When F5Mn2 in C2/c is calculated with r2SCAN+U, the electric field gradient Vzz at Mn is -1.63 ×10²¹ V/m², the EFG asymmetry parameter η at the Mn site is 0.26, the Mn quadrupolar coupling constant CQ (absolute value) is 13.0 MHz and the highest-frequency Mn NQR line is 3.85 MHz.